Within hybrid DFT (HSE06), La_Hf–Ta_Hf in ordered Hf0.5Zr0.5O2 in Pc (polar orthorhombic phase, Hf and Zr in alternate (001) planes, charge +1, spin 1/2, about C1 symmetry, nucleus: Ta with 7 O at 1.87 to 2.27 Å, part of the defect, 3.75 Å from the atom with the most spin) (remark: transition-metal guests' couplings missed their lab check; a lower, rearranged state exists; the isotropic part lacks core polarization; in a test radical the isotropic part was over 25% off the all-electron value) is found to have a ¹⁸¹Ta anisotropic hyperfine parameter b (A∥ = a + 2b) of -0.12 MHz. Within DD-PBE0 on HSE06 geometries, Ta_Hf–N_i in monoclinic HfO2 in P21/c (charge -3, spin 1/2, about C1 symmetry, nucleus: Ta with 6 O at 1.98 to 2.33 Å and 1 N at 2.10 Å, part of the defect and with the most spin) (remark: transition-metal guests' couplings missed their lab check; the orbital term is left out, and may be large; the isotropic part lacks core polarization) is found to have a ¹⁸¹Ta anisotropic hyperfine parameter b (A∥ = a + 2b) of 54.5 MHz.